| Compound | Case | Theory | In–O(ligand) WBI | WBI of the In–O(hydroxide) bond | Lowest In–O(H2O) WBI | Greatest In–Ow Wiberg index among the water ligands |
|---|---|---|---|---|---|---|
| aqueous [In(H3SiO4)(OH)(H2O)4]⁺ | octahedral, singlet, ligand bound by 1 O, protonated at O ×3; ligand, in any protonation state: silicate | ωB97M-V/SMD//B3LYP-D4 with no outer waters | 0.47 | 0.60 | 0.26 | 0.27 |